First-principles data

compound; system; theory; remark; result
MoCl2 on I/Mo(110) at an I precoverage of 6.2 atoms/nm²; slab area 1.12 × 10⁻¹⁴ cm² per cell; optB88-vdW//rev-vdW-DF2; the same calculation in rev-vdW-DF2 missed its lab check on clean surfaces; "reaction energy of formation from solid molybdenum, gaseous HCl and gaseous H2 -1.38 eV; change in E_ads with respect to the pristine surface (positive = less strongly bound) 1.72 eV"
CHCCH surface species on a CoSi2(111) slab with silicon termination; -; RPBE//rev-vdW-DF2; the same calculation in rev-vdW-DF2 missed its lab check; formation energy (reference species: CH4(g), H2(g)) 5.12 eV
COOH* on the Si-terminated RhSi(011) surface (MnP structure type, axes b < a < c); -; RPBE//rev-vdW-DF2; the same calculation in rev-vdW-DF2 missed its lab check; formation energy referenced to gas-phase H2O, CH4 and H2 1.98 eV
oxygen vacancy (V_O) close to the interface between amorphous SiO2 and amorphous InGaZnO4 (model 2); mixed In/Si coordination (2 In, 1 Si), 0.4 Å inside a-SiO2 from interface 1, EF at the top of the a-InGaZnO4 valence band, μ set by molecular O2; r²SCAN; "one site in one model; includes a wider rearrangement of the stack; not checked against measurements"; "ΔHf (q = +2) 2.43 eV; ΔHf (q = +1) 3.28 eV; ΔHf (q = 0) 3.91 eV"
N on O's site in amorphous In-Ga-Zn oxide (In:Ga:Zn = 2:3:1); at an O site originally bonded to Ga at 1.86 Å, Ga at 2.06 Å, In at 2.20 Å, In at 2.23 Å, Fermi level at the conduction band minimum, against ½N2 and ½O2; r²SCAN; "a learned potential made the glass; not checked against measurements, and a related check on crystals missed; a single hole may be bound too weakly; one site in one model"; charged-state formation energy (q = 0) 4.70 eV
interstitial fluorine in low-density amorphous InGaZnO4 (5.24 g/cm³); site of a twofold-coordinated fluoride anion at charge -1, F–Zn and F–In distances of 2.04 and 2.20 Å respectively, Fermi energy at the conduction band edge, with respect to ½F2; HSE06 (relaxed in HSE06); "a learned potential made the glass; not checked against measurements; one site in one model"; charged-state formation energy (q = -1) -3.23 eV
AlH3F on Ru(0001); -; rev-vdW-DF2; this method missed its lab check; reaction energy of formation from solid aluminum, gaseous HF and gaseous H2 -4.57 eV
CH3CH(CH)O* on TiSi2(131) (C54 phase, Si/Ti termination, cell with a < b < c); -; rev-vdW-DF2; this method missed its lab check; formation energy referenced to gas-phase CH4, H2O and H2 1.21 eV
SiCl2SiCl3(ads) on Si-terminated t-MoSi2(112) (N precoverage = 7.3 nm⁻²); slab area 1.24 × 10⁻¹⁴ cm² per cell; optB88-vdW//rev-vdW-DF2; "the same calculation in rev-vdW-DF2 missed its lab check on clean surfaces; the surface itself rearranges; the layer has a lower arrangement that the search missed; may include a further rebuilding of the surface"; "formation energy referenced to gas-phase HCl, SiH4 and H2 -5.39 eV; change in E_ads with respect to the pristine surface (positive = less strongly bound) 0.22 eV"
CHCHC adsorbed on Rh(111) with a precoverage of 4.0 CH3C nm⁻²; slab area 1.01 × 10⁻¹⁴ cm² per cell; optB88-vdW//rev-vdW-DF2; the same calculation in rev-vdW-DF2 missed its lab check on clean surfaces; "formation energy (reference species: CH4(g), H2(g)) 3.42 eV; change in E_ads with respect to the pristine surface (positive = less strongly bound) 0.20 eV"
RuCl(CO)3 surface species on a RuAl(100) slab with aluminum termination; -; RPBE//rev-vdW-DF2; "the same calculation in rev-vdW-DF2 missed its lab check; some starts fell apart, so it may be short-lived"; formation energy relative to Ru(s), CH4(g), H2O(g), HCl(g) and H2(g) 4.03 eV
CH3O(ads) on β-Mo2N(001) (Mo/N-term.); -; r2SCAN+rVV10//rev-vdW-DF2; the same calculation in rev-vdW-DF2 missed its lab check; formation energy referenced to gas-phase CH4, H2O and H2 -0.09 eV
amorphous indium zinc oxide (2:1 In:Zn) with one O replaced by F; O site whose first shell was In at 2.10, 2.18, 2.26 and 2.26 Å, electron chemical potential at the CBM, atomic chemical potentials set by ½F2 and ½O2; HISS; "a learned potential made the glass; not checked against measurements; one site in one model"; charged-state formation energy (q = +1) -1.25 eV
CHCHCHCCH surface species on a TaSi2(10-12) slab with silicon termination; -; r2SCAN+rVV10//rev-vdW-DF2; the same calculation in rev-vdW-DF2 missed its lab check; formation energy (reference species: CH4(g), H2(g)) 5.92 eV
CHC(O)CCO on Ir(211); -; rev-vdW-DF2; this method missed its lab check; formation energy referenced to gas-phase CH4, H2O and H2 5.13 eV
CH3C(C)CH3 adsorbed on W(110); -; RPBE//rev-vdW-DF2; the same calculation in rev-vdW-DF2 missed its lab check; formation energy (reference species: CH4(g), H2(g)) 3.36 eV
interstitial oxygen in amorphous indium gallium oxide (In:Ga = 3:1); site where it relaxes to a peroxide ion in the 0 charge state, one O coordinated to In at 2.20 and 2.24 Å, the other to Ga at 1.89 Å and In at 2.14 Å, Fermi level at the CBM, relative to ½O2; HSE06 (relaxed in HSE06); "a learned potential made the glass; not checked against measurements, and a related check on crystals missed; one site in one model"; "charged-state formation energy (q = 0) 0.69 eV; charged-state formation energy (q = -1) 0.35 eV; charged-state formation energy (q = -2) -0.50 eV"
Si-terminated PtSi(011) with adsorbed cyclo[CH2CH2CHCHCH2CHCHCH] (axes b < a < c); -; RPBE//rev-vdW-DF2; "the same calculation in rev-vdW-DF2 missed its lab check; the surface itself rearranges"; formation energy (reference species: CH4(g), H2(g)) 9.15 eV
interstitial oxygen near the interface between amorphous Al2O3 and the underlying amorphous InGaZnO4; 5.3 Å into the amorphous InGaZnO4 from interface 2, bonded to 1 Ga + 1 O + 1 Zn at charge +2, bonded to 1 Ga + 2 In at charge -2, Fermi level at the VBM of amorphous InGaZnO4, against O2 molecules; HSE06; "one site in one model; not checked against measurements"; "ΔHf (q = +1) -0.23 eV; ΔHf (q = 0) 1.19 eV; ΔHf (q = -1) 3.40 eV"
CH3NHCH2C adsorbed on Ni(111); -; r2SCAN+rVV10//rev-vdW-DF2; the same calculation in rev-vdW-DF2 missed its lab check; formation energy referenced to gas-phase CH4, NH3 and H2 2.93 eV
Si-terminated Mo3Si(110) slab with adsorbed cyclo[CH(SiI)CHCHCHCH]; -; optB88-vdW//rev-vdW-DF2; the same calculation in rev-vdW-DF2 missed its lab check; energy of formation from HI(g), SiH4(g), CH4(g) and H2(g) 3.60 eV
self-localized holes in the peroxide configuration (q = +2) in an amorphous In-Ga-O network with 1 In to every 1 Ga; in a few-Å radius around an O site at the VB edge (original nearest neighbors Ga 1.87 Å, In 2.04 Å, In 2.23 Å), EF at the CB edge, perfect film as reference; HISS; "a learned potential made the glass; not checked against measurements, and a related check on crystals missed; one site in one model"; charged-state formation energy (q = +2) 3.28 eV
interstitial O2 molecule in a-GaZnO with Ga:Zn = 1:5; at a site beside a void where it rests at charge 0 as a triplet O2 molecule, with O bonded to Zn at 2.44 Å, and O bonded to Zn at 2.40 Å, Fermi level at the conduction band minimum, against O2 gas; DD-PBE0; "a learned potential made the glass; not checked against measurements, and a related check on crystals missed; without dispersion; one site in one model"; "charged-state formation energy (q = 0) 1.28 eV; charged-state formation energy (q = -1) -0.23 eV; charged-state formation energy (q = -2) -1.61 eV"
CF3C(O)CC(CF)O on Cu(111); -; optB88-vdW//rev-vdW-DF2; the same calculation in rev-vdW-DF2 missed its lab check; energy of formation from H2O(g), CH4(g), HF(g) and H2(g) 10.65 eV